At the r2SCAN+rVV10 level, ferroelectric t-PbTiO3(001) (P4mm) between (001)-oriented silver plates with no voltage across them (16 cation planes thick, ending in TiO2 below and PbO above, fcc Ag strained to fit the film, abrupt single-domain model, polarized toward the top interface, at the interface that the polarization points away from) (remark: not checked against measurements; the electrode is strained by up to 5.0%) shows an interfacial O–Ag contact density (O in the film, Ag in the electrode) of 13.3 per nm², a d_min(O_film–Ag_electrode) of 2.24 angstrom, an average O(film)–Ag(electrode) contact distance of 2.24 angstrom, an interfacial Ti–Ag contact density (Ti in the film, Ag in the electrode) of 26.6 per nm², a d_min(Ti_film–Ag_electrode) of 3.22 angstrom and an average Ti(film)–Ag(electrode) contact distance of 3.22 angstrom.